Calculated properties

Ni in Fm-3m, interstitial O, ferromagnetic, most stable site, O next to 6 Ni by RPBE (remark: rough, from a coarse k-mesh) -> relaxation volume 10.5 Å^3
anatase TiO2(001) hydroxylated to 4.7 terminal OH groups/nm², Cl atom (in Cl2Ti; bonded to Ti; accepting an H bond from O; one of 2 alike) of the adsorbed product of the step O-H* + O-TiCl3* → (O)2TiCl2* + HCl (earlier: TiCl4 binds at O-H and loses Cl as HCl), coverage 0.78 per nm² by r2SCAN ΔSCF on r2SCAN+rVV10 geometries (remark: its lab check passed, but had no case like this; the real surface's full reconstruction is left out; the product may have lower forms) -> Cl 2p3/2 BE (vs. E_vac of the adsorbate-free surface, one-point calibration to experiment) 204.43 eV
α-Al2O3, aluminum self-interstitial (Al_i), charge +1, atom: O with 5 Al at 1.93 to 2.20 Å, 1.9 Å from the defect by PBEsol ΔSCF on r2SCAN geometries (remark: such values missed their lab check) -> EB(O 1s) − EB(O 1s, perfect crystal) 0.81 eV
bare (0001) face of cobalt, MoO2Cl2 adsorbed on a full inhibitor layer of aniline (bound by aniline → C6H6N* + ½ H2; 2.0 per nm²), less one molecule per cell,, 1.47 nm² cell by transition-state theory on rev-vdW-DF2//r2SCAN+rVV10 (remark: not checked against measurements; with estimated vibrations) -> Arrhenius Ea for molecular desorption at 400 °C 2.53 eV, log10(k_des/s⁻¹) for molecular desorption at 250 °C -7.2, log10(k_des/s⁻¹) for molecular desorption at 400 °C -1.7, log10(k_des/s⁻¹) for molecular desorption at 550 °C 1.7